We ran r²SCAN on tetragonal Zn3BeO4 [#121] and found that its formation energy from the elements is -1.9 eV per atom.
We ran r²SCAN on orthorhombic MnFe6Si [#65] and found that its volume per atom is 12 Å3/atom.
When tetragonal BaRuB [#129] is calculated with r²SCAN, the plasma frequency along the a axis is 3.03 eV, the plasma frequency ωp along b is 3.03 eV and the plasma frequency ωp along c is 0.74 eV.
We ran HSE on tetragonal CuHg2InSe4 [#121] and found that its calculated electronic band gap is 0.2 eV.